crystal & space group & case & method & average DOS within approximately ±0.2 eV of the Fermi level [states/eV per atom] \\
\hline
TaScGe$_{4}$ & F222, no. 22 & - & r²SCAN & 0.318 \\
FeB-type HfSi & - & (100) surface plane, 6.9 Å thick layer & optB88-vdW & 0.498 \\
PdTiSi$_{2}$ & Pmc2$_{1}$, no. 26 & (110) surface plane, 8.8 Å thick layer & GGA-PBEsol & 0.559 \\
rock-salt AlAs & Fm-3m & (001) surface, 5.2 Å film & r2SCAN+D4 & 0.412 \\